Relaxed structures from a DFT study of Sn on Si's site near the interface of Si4O5N2 on Si(001)

They can include metastable forms and reference structures, such as a clean host or a free molecule. Learned potentials proposed many of the starting structures, and made any amorphous part.

A periodic cell (H6N22O54Si153Sn, charge -2), relaxed in r2SCAN:
236
Lattice="11.5491 0 0 0 11.5491 0 -0.5436 -0.5228 28.8671" pbc="T T T"
O 10.919 7.412 0.232
O 10.657 4.536 0.289
O 0.382 11.371 0.343
O 3.297 11.354 0.339
Si 10.289 11.475 0.51
Si 2.092 3.51 0.565
O 5.163 6.066 0.622
Si 4.941 11.297 0.625
Si 4.565 7.57 0.665
Si 5.167 3.331 0.836
Si 9.281 3.948 0.807
Si 9.468 7.475 1.044
Si 2.252 7.594 1.006
Si 1.838 11.387 1.143
Si 9.529 1.816 1.866
O 5.521 8.113 1.874
Si 1.699 5.511 1.955
Si 9.522 9.619 1.972
Si 5.463 1.501 2.149
Si 5.419 5.273 2.075
Si 1.827 1.859 2.257
Si 5.509 9.708 2.302
Si 9.243 5.617 2.394
Si 1.801 9.436 2.371
Si 7.554 1.743 3.294
Si 11.337 1.872 3.431
Si 11.352 5.604 3.434
Si 7.589 9.695 3.412
Si 3.548 5.586 3.48
Si 7.268 5.698 3.535
Si 11.319 9.483 3.517
Si 3.675 1.74 3.65
Si 3.656 9.591 3.749
Si 11.344 -0.08 4.798
Si 7.455 3.685 4.758
Si 11.328 7.528 4.826
Si 7.425 7.687 4.78
Si 7.54 -0.034 4.85
Si 3.666 3.719 4.909
Si 11.351 3.736 4.859
Si 3.657 7.53 4.874
Si 3.617 -0.083 5.07
Si 9.452 -0.09 6.202
Si 1.717 3.704 6.237
Si 5.603 3.695 6.228
Si 9.389 3.724 6.166
Si 1.704 7.566 6.199
Si 5.572 7.602 6.23
Si 9.376 7.563 6.15
Si 1.642 -0.097 6.269
Si 5.622 -0.111 6.251
Si 9.395 5.651 7.543
Si 9.416 9.5 7.525
Si 1.699 1.802 7.619
Si 5.59 1.788 7.605
Si 9.431 1.813 7.573
Si 1.721 5.649 7.578
Si 5.617 5.649 7.563
Si 1.685 9.496 7.554
Si 5.568 9.51 7.597
Si 3.65 1.765 8.934
Si 7.511 1.771 8.942
Si 3.67 5.648 8.924
Si 7.51 5.645 8.949
Si 11.331 5.646 8.927
Si 3.609 9.518 8.907
Si 7.511 9.501 8.922
Si 11.331 9.5 8.915
Si 11.34 1.793 8.963
Si -0.195 -0.148 10.319
Si 3.631 -0.149 10.306
Si 7.503 -0.148 10.323
Si -0.194 3.709 10.296
Si 3.663 3.69 10.266
Si 7.504 3.692 10.27
Si -0.193 7.597 10.277
Si 3.638 7.605 10.267
Si 7.513 7.591 10.285
Si 9.416 3.649 11.614
Si 1.752 3.662 11.638
Si 5.584 3.689 11.622
Si 9.445 7.609 11.632
Si 5.567 7.663 11.612
Si 1.739 -0.163 11.7
Si 5.549 -0.156 11.667
Si 9.435 -0.151 11.685
Si 1.726 7.561 11.662
Si 9.465 5.614 12.84
Si 5.53 5.694 12.842
Si 5.558 1.764 13.011
Si 1.741 5.587 12.965
Si 1.73 1.761 13.066
Si 9.427 1.765 13.053
Si 1.788 9.462 13.083
Si 5.605 9.523 13.112
Si 9.434 9.495 13.076
Si 7.504 5.771 14.044
Si -0.231 5.423 14.243
Si 3.69 5.663 14.3
Si -0.203 1.701 14.437
Si 7.47 1.721 14.382
Si 3.672 1.807 14.425
Si -0.166 9.409 14.4
Si 3.703 9.45 14.523
Si 7.546 9.617 14.52
Si 7.325 3.854 15.287
Si -0.135 7.345 15.519
Si 7.526 7.538 15.596
Si 3.611 3.795 15.736
Si -0.194 -0.246 15.804
Si 3.74 -0.107 15.8
Si -0.276 3.597 15.832
Si 3.74 7.458 15.863
Si 7.619 -0.023 16.055
Si 9.06 3.838 16.754
Si 5.618 4.437 16.796
Si 9.484 7.054 16.775
Si 1.691 6.832 16.888
Si 1.751 0.194 16.987
H 1.724 1.691 16.975
Si 5.782 6.789 16.958
Si 1.701 4.34 17.05
Si 5.578 -0.056 17.305
N 9.285 5.403 17.42
Si 9.678 -0.068 17.48
O 8.296 2.73 17.774
O 1.395 7.774 18.197
O 5.37 10.088 18.192
O 6.037 3.937 18.338
N 5.64 1.326 18.42
N 9.778 7.608 18.401
O 9.454 10.193 18.438
O 1.989 3.684 18.533
O 6.29 6.956 18.514
O 10.24 1.054 18.56
Si 6.89 2.579 18.602
Si 9.704 5.986 18.957
Si 1.85 -0.075 19.306
Si 9.39 8.903 19.412
O 11.134 5.428 19.472
O 3.44 8.625 19.536
Si 4.437 9.911 19.54
N 3.561 -0.138 19.592
Si 1.829 8.329 19.642
Si 4.532 1.291 19.791
N 1.051 1.456 19.924
Si 7.143 7.044 19.902
N 1.181 9.947 19.902
Si 1.919 3.013 20.02
N 7.804 8.649 20.012
Si 10.879 1.259 20.064
O 7.379 2.309 20.105
N 8.494 5.92 20.131
N 3.481 2.498 20.558
O 1.37 7.079 20.654
O 10.402 8.971 20.723
O 7.562 -0.308 20.783
Si 0.447 5.683 20.84
O 5.424 9.687 20.798
O 10.111 2.436 20.862
H 6.137 6.818 20.938
O 10.699 -0.073 20.961
O 1.32 4.265 20.952
Si 7.029 9.735 21.07
Si -0.021 10.096 21.126
Si 7.036 1.169 21.234
N 5.356 1.12 21.336
Si 9.027 5.651 21.753
H 2.889 0.504 22.069
Si 3.872 1.59 22.077
N 10.761 5.869 22.051
Si 9.237 2.665 22.245
O 8.609 4.149 22.17
O 7.97 1.65 22.451
O 8.108 6.726 22.536
O 0.823 10.058 22.509
O 7.339 9.285 22.601
Si 7.259 7.833 23.341
O 5.672 7.457 23.377
O 10.174 2.487 23.506
O 3.959 2.026 23.636
Si 10.98 6.12 23.771
O -0.117 0.272 23.997
H 0.911 4.402 24.022
Si 1.071 10.763 23.996
O 10.844 7.692 24.175
N 0.86 5.372 24.326
O 3.292 8.155 24.323
O 2.491 -0.045 24.362
O 9.605 5.517 24.421
H 7.185 4.292 24.512
Si 10.748 1.556 24.721
Si 4.754 7.559 24.711
Si 3.586 1.034 24.927
N 7.862 7.778 24.934
N 0.919 9.478 25.099
N 7.13 5.003 25.225
O 4.932 0.248 25.397
O 4.643 6.092 25.419
Si 8.423 6.114 25.362
Si 10.957 8.754 25.413
O 9.454 0.901 25.528
O 0.249 2.407 25.519
Si 2.236 8.5 25.533
O 9.803 9.877 25.471
N 5.428 8.675 25.838
Si 1.331 5.526 26.007
Si 7.116 8.899 26.045
N 7.329 10.629 26.021
O 1.862 7.064 26.14
Si 8.987 -0.475 26.225
O 3.144 1.953 26.165
Si 5.759 5.199 26.224
O 2.528 4.497 26.399
Si 5.958 -0.034 26.65
O 2.984 9.378 26.66
O 10.96 8.018 26.839
N 5.132 3.735 26.859
Si 3.42 3.315 27.032
N 0.036 5.341 27.049
N 8.937 6.245 26.97
Sn 10.602 3.376 27.125
Si 4.483 9.137 27.184
O 6.478 1.355 27.305
O 6.337 6.105 27.457
Si 10.545 6.566 27.496
O 7.5 8.454 27.566
O 9.244 -0.459 27.838
N 5.113 10.586 27.888
Si 6.136 2.813 27.978
Si 7.68 6.866 27.965
O 0.606 2.57 28.239
O 4.406 7.936 28.25
O 7.535 3.443 28.518
H 1.234 7.379 28.514
N 3.164 3.018 28.741

A periodic cell (H6N22O54Si153Sn), relaxed in r2SCAN:
236
Lattice="11.5491 0 0 0 11.5491 0 -0.5436 -0.5228 28.8671" pbc="T T T"
O 10.912 7.392 0.19
O 3.305 11.34 0.349
O 0.407 11.381 0.342
Si 9.181 3.772 0.543
Si 10.312 11.448 0.517
O 5.107 6.03 0.575
Si 4.567 7.555 0.647
Si 4.947 11.268 0.655
Si 5.004 3.249 0.833
Si 2.108 3.545 0.827
Si 9.463 7.487 1.038
Si 2.276 7.599 1.046
Si 1.855 11.37 1.161
Si 9.551 1.785 1.85
O 5.584 8.078 1.809
Si 5.427 5.214 2.006
Si 9.549 9.611 1.988
Si 1.802 5.555 2.098
Si 5.455 1.462 2.17
Si 9.428 5.497 2.171
Si 5.543 9.66 2.291
Si 1.873 1.794 2.366
Si 1.818 9.432 2.403
Si 7.57 1.713 3.283
Si 7.402 5.566 3.354
Si 7.613 9.649 3.409
Si 11.345 1.85 3.454
Si 3.669 5.573 3.541
Si 11.398 5.566 3.455
Si 11.337 9.46 3.535
Si 3.726 1.69 3.73
Si 3.699 9.555 3.752
Si 7.499 3.65 4.734
Si 7.501 7.575 4.678
Si 7.568 -0.075 4.84
Si 11.346 7.502 4.832
Si 11.355 11.441 4.816
Si 3.709 3.69 4.946
Si 11.375 3.704 4.883
Si 3.706 7.514 4.902
Si 3.657 11.404 5.111
Si 9.395 7.523 6.141
Si 5.657 3.673 6.232
Si 9.409 3.698 6.175
Si 1.733 7.529 6.2
Si 5.658 7.543 6.19
Si 9.466 11.433 6.211
Si 1.747 3.682 6.253
Si 1.664 11.421 6.279
Si 5.67 11.402 6.265
Si 9.434 9.466 7.52
Si 1.726 1.775 7.624
Si 5.631 1.762 7.606
Si 9.451 1.788 7.58
Si 1.744 5.625 7.592
Si 5.656 5.622 7.567
Si 9.416 5.625 7.55
Si 1.704 9.462 7.555
Si 5.633 9.456 7.577
Si 3.682 1.748 8.928
Si 3.7 5.628 8.924
Si 11.352 5.627 8.934
Si 3.652 9.481 8.879
Si 7.544 9.475 8.934
Si 11.349 9.473 8.913
Si 7.538 1.752 8.955
Si 11.363 1.773 8.964
Si 7.537 5.627 8.963
Si -0.177 -0.169 10.315
Si 3.663 -0.177 10.286
Si 7.526 -0.167 10.329
Si -0.176 3.689 10.299
Si 3.686 3.671 10.265
Si 7.524 3.676 10.281
Si -0.177 7.578 10.283
Si 3.661 7.587 10.265
Si 7.537 7.572 10.3
Si 9.437 3.637 11.621
Si 1.771 3.651 11.636
Si 5.6 3.679 11.629
Si 9.465 7.598 11.644
Si 5.584 7.653 11.618
Si 1.764 -0.179 11.685
Si 5.566 -0.168 11.665
Si 9.457 -0.162 11.689
Si 1.747 7.551 11.661
Si 9.479 5.603 12.847
Si 5.539 5.685 12.848
Si 5.567 1.753 13.012
Si 1.755 5.577 12.964
Si 1.747 1.748 13.058
Si 9.442 1.755 13.057
Si 1.803 9.457 13.081
Si 5.617 9.517 13.115
Si 9.449 9.49 13.083
Si 7.514 5.766 14.045
Si -0.215 5.424 14.247
Si 3.697 5.66 14.304
Si -0.186 1.701 14.437
Si 7.479 1.719 14.382
Si 3.68 1.806 14.428
Si -0.151 9.414 14.403
Si 3.713 9.453 14.525
Si 7.556 9.62 14.521
Si 7.327 3.851 15.288
Si -0.128 7.351 15.519
Si 7.526 7.541 15.591
Si 3.614 3.795 15.743
Si -0.186 -0.24 15.809
Si 3.745 -0.104 15.807
Si -0.267 3.601 15.835
Si 3.737 7.463 15.86
Si 7.622 -0.017 16.06
Si 9.064 3.846 16.752
Si 5.621 4.441 16.799
Si 9.484 7.068 16.766
Si 1.691 6.847 16.897
Si 5.775 6.794 16.947
Si 1.756 0.204 16.995
H 1.737 1.702 16.99
Si 1.702 4.355 17.054
Si 5.581 -0.043 17.313
N 9.28 5.415 17.414
Si 9.678 -0.046 17.478
O 8.301 2.747 17.785
O 1.387 7.795 18.206
O 5.362 10.108 18.211
O 6.04 3.953 18.347
N 5.645 1.341 18.434
N 9.764 7.625 18.401
O 6.264 6.978 18.51
O 9.457 10.223 18.451
O 10.235 1.089 18.557
Si 6.895 2.597 18.609
O 1.978 3.717 18.551
Si 9.685 6.004 18.947
Si 1.843 -0.048 19.316
Si 9.377 8.925 19.407
O 11.109 5.437 19.475
N 3.552 -0.11 19.613
Si 1.811 8.358 19.649
O 3.421 8.654 19.558
Si 4.424 9.935 19.552
Si 4.529 1.316 19.794
N 1.042 1.485 19.94
Si 7.119 7.07 19.886
N 1.167 9.977 19.933
Si 1.912 3.041 20.028
N 7.79 8.669 20.011
Si 10.869 1.298 20.055
O 7.388 2.328 20.118
N 8.469 5.942 20.125
N 3.476 2.528 20.57
O 1.343 7.107 20.667
O 10.377 9.001 20.734
O 7.556 -0.293 20.799
Si 0.431 5.708 20.824
O 5.408 9.708 20.815
O 10.124 2.478 20.89
H 6.132 6.846 20.944
O 10.656 -0.029 20.957
O 1.309 4.296 20.976
Si 7.014 9.753 21.066
Si -0.063 10.144 21.118
Si 7.032 1.187 21.236
N 5.354 1.152 21.349
Si 8.998 5.669 21.731
N 10.734 5.891 22.044
H 2.886 0.538 22.091
Si 3.87 1.623 22.076
Si 9.216 2.694 22.24
O 8.591 4.177 22.193
O 7.974 1.662 22.461
O 0.728 10.177 22.542
O 8.099 6.718 22.578
O 7.32 9.294 22.604
Si 7.235 7.848 23.334
O 5.65 7.454 23.391
O 10.127 2.536 23.55
O 3.946 2.067 23.646
Si 10.936 6.193 23.734
H 1.249 4.774 23.753
Si 1.047 10.834 24.013
O 10.766 7.768 24.122
O -0.089 0.398 24.175
N 0.859 5.525 24.309
O 3.253 8.164 24.333
O 2.483 -0.015 24.365
H 7.074 4.401 24.418
O 9.63 5.548 24.489
Si 4.72 7.567 24.71
Si 10.573 1.588 24.771
Si 3.568 1.074 24.922
N 7.835 7.799 24.94
N 0.887 9.524 25.089
N 7.097 4.999 25.233
Si 10.906 8.83 25.347
O 4.589 6.091 25.417
Si 8.377 6.138 25.35
O 9.774 9.972 25.415
O 4.9 0.314 25.451
Si 2.22 8.582 25.535
O 9.315 0.974 25.602
O -0.047 2.491 25.719
N 5.391 8.681 25.84
Si 1.359 5.655 25.953
N 7.285 10.634 26.047
O 3.022 1.994 26.136
Si 7.071 8.903 26.052
Si 5.711 5.201 26.222
O 1.861 7.159 26.219
Si 8.926 -0.463 26.252
O 2.39 4.491 26.413
O 2.973 9.474 26.64
Si 5.934 -0.011 26.684
O 10.891 8.083 26.777
N 5.032 3.746 26.853
Si 3.34 3.328 27.034
N 0.012 5.469 26.993
N 8.882 6.243 26.972
Sn -0.501 3.565 27.246
Si 4.454 9.162 27.186
O 6.479 1.385 27.327
Si 10.455 6.678 27.45
O 6.295 6.09 27.462
O 7.457 8.448 27.572
O 9.257 -0.491 27.843
O 9.309 3.196 27.933
N 5.109 10.59 27.909
Si 5.943 2.779 28.007
Si 7.623 6.865 27.983
O 4.335 7.932 28.215
H 1.212 7.304 28.556
O 0.32 2.656 28.731
N 3.003 2.999 28.722
O 7.115 3.512 28.857

A periodic cell (H6N22O54Si153Sn, charge +2), relaxed in r2SCAN:
236
Lattice="11.5491 0 0 0 11.5491 0 -0.5436 -0.5228 28.8671" pbc="T T T"
O 10.912 7.37 0.208
O 3.302 11.337 0.37
O 0.384 11.365 0.372
Si 10.287 11.445 0.515
O 5.166 6.036 0.612
Si 4.951 11.277 0.63
Si 2.227 3.429 0.71
Si 9.217 3.866 0.719
Si 4.578 7.546 0.653
Si 5.216 3.302 0.829
Si 9.456 7.46 1.025
Si 2.273 7.555 1.024
Si 1.844 11.344 1.156
O 5.573 8.099 1.824
Si 9.532 1.783 1.884
Si 1.761 5.477 2.021
Si 9.52 9.593 1.99
Si 5.46 5.254 2.061
Si 5.492 1.479 2.163
Si 9.303 5.569 2.33
Si 5.526 9.673 2.311
Si 1.866 1.781 2.358
Si 1.804 9.385 2.398
Si 7.569 1.716 3.318
Si 11.378 5.549 3.44
Si 7.597 9.669 3.429
Si 11.344 1.855 3.454
Si 3.613 5.536 3.506
Si 7.331 5.638 3.498
Si 11.319 9.461 3.523
Si 3.734 1.693 3.699
Si 3.67 9.547 3.754
Si 7.477 3.658 4.776
Si 11.344 7.496 4.827
Si 7.465 7.64 4.762
Si 11.355 11.436 4.821
Si 7.567 -0.067 4.871
Si 3.692 3.682 4.948
Si 11.362 3.709 4.894
Si 3.683 7.488 4.891
Si 3.653 11.404 5.103
Si 9.467 -0.111 6.225
Si 5.63 3.669 6.25
Si 9.401 3.699 6.189
Si 1.721 7.532 6.198
Si 9.394 7.535 6.153
Si 5.61 7.559 6.22
Si 1.736 3.678 6.256
Si 1.662 11.428 6.279
Si 5.656 11.408 6.274
Si 9.437 9.472 7.532
Si 1.716 1.777 7.632
Si 5.609 1.764 7.623
Si 9.445 1.792 7.592
Si 1.734 5.625 7.591
Si 5.63 5.625 7.576
Si 9.411 5.63 7.554
Si 1.706 9.465 7.558
Si 5.602 9.471 7.598
Si 3.665 1.747 8.943
Si 3.683 5.632 8.93
Si 11.343 5.632 8.934
Si 3.636 9.491 8.901
Si 7.532 9.477 8.93
Si 11.347 9.48 8.917
Si 7.527 1.75 8.956
Si 11.354 1.774 8.971
Si 7.525 5.63 8.957
Si -0.179 -0.166 10.317
Si 3.648 -0.17 10.303
Si 7.516 -0.166 10.325
Si -0.181 3.694 10.296
Si 3.669 3.677 10.268
Si 7.512 3.68 10.273
Si -0.178 7.58 10.278
Si 3.65 7.587 10.269
Si 7.525 7.572 10.29
Si 9.428 3.637 11.612
Si 1.759 3.654 11.642
Si 5.591 3.681 11.625
Si 9.457 7.602 11.633
Si 5.578 7.653 11.618
Si 1.749 -0.176 11.698
Si 5.561 -0.169 11.669
Si 9.448 -0.164 11.68
Si 1.737 7.556 11.664
Si 9.472 5.605 12.832
Si 5.524 5.684 12.842
Si 5.559 1.759 13.008
Si 9.436 1.753 13.043
Si 1.747 5.583 12.959
Si 1.738 1.751 13.058
Si 1.798 9.455 13.082
Si 5.609 9.516 13.11
Si 9.442 9.489 13.071
Si 7.508 5.767 14.041
Si -0.226 5.423 14.244
Si 3.686 5.664 14.307
Si -0.197 1.698 14.436
Si 7.477 1.717 14.377
Si 3.671 1.805 14.429
Si -0.163 9.41 14.399
Si 3.707 9.453 14.526
Si 7.55 9.619 14.515
Si 7.316 3.85 15.276
Si -0.131 7.348 15.511
Si 7.519 7.541 15.582
Si 3.606 3.794 15.735
Si -0.189 -0.246 15.798
Si 3.736 -0.106 15.804
Si -0.27 3.6 15.822
Si 3.733 7.466 15.862
Si 7.614 -0.02 16.048
Si 9.056 3.843 16.751
Si 5.614 4.443 16.794
Si 9.479 7.063 16.766
Si 1.682 6.853 16.903
Si 1.746 0.196 16.997
H 1.718 1.694 16.972
Si 5.773 6.796 16.952
Si 1.698 4.355 17.056
Si 5.573 -0.048 17.312
N 9.28 5.41 17.405
Si 9.676 -0.054 17.472
O 8.29 2.741 17.766
O 1.371 7.808 18.199
O 5.362 10.101 18.197
O 6.036 3.951 18.332
N 5.635 1.34 18.417
N 9.763 7.622 18.39
O 9.448 10.214 18.433
O 10.236 1.087 18.53
O 1.975 3.704 18.538
O 6.275 6.963 18.505
Si 6.886 2.59 18.599
Si 9.693 6.001 18.945
Si 1.839 -0.055 19.323
Si 9.372 8.92 19.402
O 11.121 5.439 19.459
O 3.418 8.648 19.534
Si 4.423 9.927 19.543
N 3.55 -0.117 19.594
Si 1.81 8.358 19.648
Si 4.521 1.31 19.785
N 1.037 1.48 19.928
Si 7.125 7.058 19.89
N 1.167 9.975 19.944
Si 10.863 1.297 20.038
Si 1.911 3.033 20.022
N 7.788 8.66 20.002
O 7.379 2.319 20.102
N 8.482 5.936 20.122
N 3.473 2.519 20.559
O 1.353 7.101 20.655
O 10.373 8.998 20.723
O 7.55 -0.302 20.778
O 10.105 2.481 20.849
Si 0.442 5.703 20.814
O 5.406 9.696 20.805
O 10.641 -0.029 20.934
H 6.135 6.828 20.941
O 1.315 4.29 20.962
Si 7.012 9.745 21.058
Si -0.075 10.146 21.119
Si 7.022 1.174 21.22
N 5.345 1.136 21.332
Si 9.019 5.664 21.729
N 10.756 5.885 22.04
H 2.876 0.532 22.081
Si 3.867 1.611 22.067
Si 9.201 2.684 22.204
O 8.596 4.174 22.184
O 7.956 1.659 22.441
O 8.124 6.717 22.571
O 7.33 9.29 22.595
O 0.691 10.194 22.553
Si 7.254 7.843 23.323
O 5.67 7.446 23.379
O 10.118 2.484 23.499
O 3.954 2.049 23.639
H 1.332 4.802 23.726
Si 10.975 6.173 23.734
Si 1.03 10.831 24.028
O 10.785 7.741 24.149
O -0.104 0.386 24.247
N 0.905 5.512 24.308
O 3.272 8.158 24.318
O 2.468 -0.015 24.358
H 7.107 4.407 24.371
O 9.667 5.518 24.475
Si 4.733 7.547 24.691
Si 10.514 1.577 24.759
Si 3.57 1.054 24.908
N 7.858 7.779 24.93
N 0.898 9.507 25.092
N 7.139 4.983 25.202
Si 8.418 6.121 25.326
O 4.888 0.258 25.425
O 4.613 6.061 25.386
Si 10.924 8.806 25.369
O 9.79 9.951 25.447
Si 2.241 8.574 25.521
O 9.26 0.964 25.603
O -0.181 2.548 25.701
N 5.403 8.639 25.844
Si 1.416 5.646 25.949
Si 7.085 8.864 26.045
N 7.284 10.591 26.036
O 3.059 1.981 26.137
Si 5.752 5.186 26.179
O 1.916 7.15 26.222
Si 8.913 11.062 26.246
O 2.449 4.484 26.447
Si 5.925 -0.061 26.648
O 2.987 9.468 26.633
N 5.109 3.717 26.817
O 10.917 8.067 26.807
Si 3.421 3.309 27.019
N 0.073 5.47 26.99
N 8.917 6.214 26.955
Si 4.46 9.132 27.177
O 6.473 1.325 27.286
Sn -0.397 3.567 27.294
O 6.315 6.065 27.44
Si 10.487 6.646 27.459
O 7.482 8.419 27.568
O 9.238 -0.468 27.849
Si 6.1 2.778 27.921
N 5.111 10.562 27.905
Si 7.65 6.831 27.952
O 4.335 7.918 28.226
O 0.696 2.419 28.398
O 7.496 3.417 28.445
H 1.224 7.316 28.54
N 3.203 2.993 28.747
O 9.967 3.818 28.777

A periodic cell (H6N22O54Si153Sn, charge -1, net moment 1 μB), relaxed in r2SCAN:
236
Lattice="11.5491 0 0 0 11.5491 0 -0.5436 -0.5228 28.8671" pbc="T T T"
O 10.913 7.391 0.188
O 3.307 11.335 0.339
O 0.415 11.376 0.325
Si 9.184 3.769 0.543
Si 10.32 11.448 0.519
O 5.112 6.028 0.57
Si 4.568 7.552 0.643
Si 4.948 11.268 0.658
Si 5.014 3.25 0.837
Si 2.119 3.539 0.829
Si 9.466 7.487 1.043
Si 2.279 7.594 1.047
Si 1.858 11.366 1.156
Si 9.55 1.781 1.847
O 5.594 8.082 1.791
Si 5.434 5.215 2.006
Si 9.553 9.613 1.988
Si 1.803 5.549 2.096
Si 5.46 1.461 2.169
Si 9.431 5.494 2.169
Si 5.549 9.659 2.289
Si 1.875 1.788 2.364
Si 1.82 9.43 2.4
Si 7.573 1.71 3.279
Si 7.405 5.566 3.353
Si 7.618 9.647 3.408
Si 11.348 1.846 3.451
Si 3.672 5.568 3.538
Si 11.4 5.564 3.454
Si 11.34 9.458 3.535
Si 3.729 1.689 3.727
Si 3.704 9.55 3.747
Si 7.497 3.648 4.733
Si 7.506 7.573 4.682
Si 7.573 -0.077 4.84
Si 11.348 7.499 4.833
Si 11.359 11.438 4.818
Si 3.71 3.688 4.946
Si 11.375 3.701 4.88
Si 3.708 7.51 4.902
Si 3.663 11.401 5.107
Si 9.399 7.52 6.144
Si 5.658 3.674 6.234
Si 9.409 3.696 6.173
Si 1.735 7.527 6.201
Si 5.66 7.542 6.19
Si 9.469 11.429 6.213
Si 1.747 3.68 6.252
Si 1.67 11.416 6.279
Si 5.673 11.4 6.265
Si 9.42 5.622 7.548
Si 9.436 9.463 7.52
Si 1.729 1.773 7.621
Si 5.631 1.762 7.604
Si 9.453 1.787 7.577
Si 1.745 5.623 7.59
Si 5.653 5.621 7.566
Si 1.709 9.458 7.557
Si 5.633 9.455 7.576
Si 3.684 1.746 8.929
Si 3.7 5.628 8.925
Si 11.354 5.623 8.935
Si 3.654 9.478 8.884
Si 7.546 9.475 8.933
Si 11.352 9.471 8.915
Si 7.54 1.751 8.953
Si 11.364 1.77 8.962
Si 7.538 5.626 8.96
Si -0.178 -0.169 10.317
Si 3.663 -0.178 10.29
Si 7.526 -0.169 10.33
Si -0.172 3.686 10.3
Si 3.686 3.67 10.266
Si 7.524 3.675 10.28
Si -0.175 7.576 10.285
Si 3.661 7.584 10.271
Si 7.537 7.571 10.299
Si 1.773 3.648 11.637
Si 9.438 3.635 11.619
Si 5.601 3.678 11.627
Si 9.466 7.599 11.641
Si 5.587 7.651 11.618
Si 1.763 -0.179 11.686
Si 5.567 -0.17 11.666
Si 9.457 -0.162 11.69
Si 1.747 7.551 11.66
Si 9.48 5.603 12.844
Si 5.54 5.683 12.848
Si 5.566 1.752 13.011
Si 1.755 5.577 12.963
Si 1.748 1.746 13.06
Si 9.441 1.754 13.058
Si 1.802 9.456 13.078
Si 5.617 9.517 13.115
Si 9.448 9.489 13.084
Si 7.515 5.763 14.047
Si -0.215 5.425 14.248
Si 3.697 5.66 14.306
Si -0.187 1.702 14.439
Si 7.478 1.719 14.384
Si 3.682 1.806 14.43
Si -0.15 9.413 14.403
Si 3.71 9.452 14.525
Si 7.555 9.618 14.525
Si 7.324 3.85 15.292
Si -0.129 7.351 15.52
Si 7.523 7.538 15.592
Si 3.614 3.794 15.745
Si -0.19 -0.24 15.809
Si 3.745 -0.104 15.807
Si -0.267 3.603 15.835
Si 3.735 7.464 15.862
Si 7.622 -0.02 16.059
Si 9.065 3.845 16.752
Si 5.619 4.441 16.801
Si 9.482 7.069 16.762
Si 1.69 6.844 16.894
Si 5.773 6.79 16.946
Si 1.753 0.206 16.992
H 1.729 1.704 17.004
Si 1.701 4.359 17.05
Si 5.582 -0.046 17.31
N 9.277 5.416 17.417
Si 9.676 -0.046 17.474
O 8.303 2.751 17.796
O 1.385 7.792 18.209
O 5.364 10.109 18.219
N 5.646 1.338 18.439
O 6.035 3.952 18.354
N 9.763 7.626 18.403
O 6.26 6.979 18.513
O 9.461 10.227 18.459
O 10.231 1.087 18.561
Si 6.894 2.598 18.61
O 1.975 3.721 18.553
Si 9.684 6.004 18.945
Si 1.842 -0.049 19.31
Si 9.378 8.925 19.406
O 11.106 5.436 19.479
N 3.55 -0.111 19.619
Si 1.809 8.357 19.647
O 3.42 8.654 19.566
Si 4.423 9.935 19.554
Si 4.528 1.314 19.793
N 1.041 1.485 19.943
Si 7.119 7.071 19.884
N 1.166 9.976 19.934
Si 1.91 3.041 20.025
N 7.791 8.67 20.013
Si 10.868 1.297 20.055
O 7.384 2.33 20.122
N 8.469 5.943 20.127
N 3.474 2.527 20.57
O 1.342 7.106 20.67
O 10.376 9.001 20.738
O 7.553 -0.292 20.804
Si 0.431 5.707 20.824
O 5.406 9.707 20.821
O 10.122 2.477 20.892
H 6.136 6.848 20.947
O 10.657 -0.028 20.962
O 1.308 4.295 20.979
Si 7.013 9.752 21.066
Si -0.063 10.144 21.117
Si 7.028 1.187 21.237
N 5.35 1.149 21.351
Si 8.998 5.669 21.729
N 10.733 5.89 22.046
H 2.88 0.538 22.092
Si 3.865 1.622 22.074
Si 9.213 2.693 22.239
O 8.59 4.177 22.194
O 7.969 1.663 22.463
O 0.728 10.177 22.542
O 8.101 6.716 22.582
O 7.321 9.293 22.605
Si 7.236 7.847 23.333
O 5.651 7.452 23.39
O 10.122 2.534 23.549
O 3.943 2.067 23.644
Si 10.937 6.192 23.734
H 1.246 4.77 23.755
Si 1.047 10.835 24.013
O 10.767 7.768 24.12
O -0.089 0.399 24.175
N 0.86 5.525 24.308
O 3.253 8.163 24.33
O 2.483 -0.015 24.365
H 7.074 4.403 24.414
O 9.632 5.549 24.491
Si 4.721 7.567 24.71
Si 10.572 1.589 24.771
Si 3.568 1.075 24.922
N 7.836 7.799 24.939
N 0.887 9.523 25.087
N 7.098 5 25.23
Si 10.906 8.829 25.345
O 4.901 0.313 25.448
O 4.59 6.089 25.413
Si 8.377 6.138 25.351
O 9.774 9.971 25.411
Si 2.221 8.582 25.533
O 9.317 0.971 25.602
O -0.049 2.498 25.713
N 5.391 8.681 25.836
Si 1.36 5.654 25.953
N 7.286 10.634 26.043
O 3.022 1.995 26.135
Si 7.071 8.902 26.052
Si 5.712 5.2 26.221
O 1.863 7.158 26.215
Si 8.927 -0.465 26.254
O 2.39 4.49 26.411
O 2.974 9.478 26.632
Si 5.934 -0.013 26.684
N 5.034 3.745 26.848
O 10.892 8.081 26.774
Si 3.343 3.328 27.037
N 0.012 5.468 26.99
N 8.883 6.243 26.971
Si 4.454 9.162 27.186
O 6.48 1.385 27.319
Sn -0.491 3.563 27.252
O 6.297 6.095 27.455
Si 10.455 6.676 27.451
O 7.459 8.448 27.57
O 9.259 -0.496 27.841
O 9.323 3.183 27.936
N 5.11 10.588 27.906
Si 5.947 2.779 28.007
Si 7.625 6.865 27.987
O 4.327 7.925 28.202
H 1.217 7.301 28.555
O 0.347 2.639 28.714
N 3.014 3.001 28.721
O 7.127 3.522 28.831
